| Compound | System | Theory | Remark | Result |
|---|---|---|---|---|
| MgZnO2 (Pmc21) with Cl on 3.12% of the O sites (1.3×10²¹ cm⁻³) | ordered alloy, periodic array of neutral dopants, site beside 2 Mg and 2 Zn, at the undoped r2SCAN lattice, a competing form, moved to the site beside 2 Mg and 2 Zn, site symmetry m | r2SCAN | not checked against measurements | energy relative to the preferred form with site symmetry m 0.23 eV; mean nearest-neighbor distance of Cl 2.379 Å; shortest nearest-neighbor distance of Cl 2.358 Å; longest nearest-neighbor distance of Cl 2.430 Å; displacement of Cl from the lattice site 0.07 Å |
| hexagonal ZnO (P63mc) in which Nb substitutes for 1.39% of the Zn (dopant concentration 5.9×10²⁰ cm⁻³) | periodic array of neutral dopants, at the undoped r2SCAN lattice, a competing form, site symmetry 3m | r2SCAN | not checked against measurements | energy relative to the preferred form with site symmetry m 0.13 eV; mean nearest-neighbor distance of Nb 1.986 Å; shortest nearest-neighbor distance of Nb 1.967 Å; longest nearest-neighbor distance of Nb 2.044 Å; displacement of Nb from the lattice site 0.28 Å; magnetic moment per dopant 1.3 μB |
| crystalline InGaZnO₄ (R3m) at a substitutional B doping level of 1.4×10²¹/cm³ (Zn-site fraction 11.1%) | crystal with Ga and Zn in separate layers, periodic array of neutral dopants, at the undoped r2SCAN lattice, a competing form, site symmetry 1 | r2SCAN | not checked against measurements | energy relative to the preferred form with site symmetry m 0.02 eV; mean nearest-neighbor distance of B 1.730 Å; shortest nearest-neighbor distance of B 1.405 Å; longest nearest-neighbor distance of B 2.675 Å; displacement of B from the lattice site 0.61 Å |